DFT results

We ran HSE06+D3(BJ) on the S$_{Se}$ defect in 1T-HfSe$_{2}$ (1 in 18) (remark: doubtful: it includes the strain energy of another functional's geometry) and found that its substitution energy is -0.48 eV.
When the (001) surface of NbFeGe in Pnma (10.5 Å film) is calculated with HSE06, the calculated band gap is 0.00 eV.
When CaCu$_{2}$Si in R-3m is calculated with MS0 (remark: doubtful: it includes the strain energy of another functional's geometry), the formation energy is -0.23 eV/atom.
We ran r2SCAN+D3(BJ) on a free-standing 2D crystal of ZrSeTe in P6$_{3}$mc (5 layers) and found that its cleavage energy is 0.34 J/m2.
When the (101) surface of Cr2CoB2 in P4/mbm (6.5 Å film) is calculated with HISS, the calculated band gap is 0.00 eV.
We ran PBEsol on the (11-20) face of CsMnBiCl$_{6}$ in P312 (6.8 Å film) and found that its surface energy is 0.10 J/m2.
When Ge5Si7 in Pmm2 is calculated with GFN1-xTB (tight binding), the shear modulus (Hill average) is 40.39 GPa, the Young's modulus (Hill average) is 103.4 GPa, the Poisson's ratio (Hill average) is 0.280 and the Vickers hardness (empirical estimate) is 6.099 GPa.
When zinc-blende MgSe in F-43m is calculated with HSE06, the lattice constant a is 17.86 Å.
When the Sc$_{Li}$ defect in ferroelectric LiTaO$_{3}$ (1 in 8) is calculated with PET-OMat-S (machine-learned potential), the substitution energy is -0.47 eV.
When the neutral V$_{Si}$ defect (site 1 of 7) in Si$_{13}$C in Imm2 (28-atom cell, C-rich) is calculated with PET-OMat-S (machine-learned potential), the formation energy is 2.25 eV.
We ran r2SCAN on the (10-10) surface of CrIr5 in P-62m (4.1 Å film) and found that its net magnetic moment is 0.50 μB/atom.
We ran MS0 on the (11-20) face of KTlAu$_{2}$Te$_{2}$ in P-3m1 (4.7 Å film) and found that its electron affinity is 3.44 eV.